SrIn2As2 (strontium indium arsenide) (P6_3/mmc) by r2SCAN+rVV10 => cohesive energy per atom 3.47 eV/atom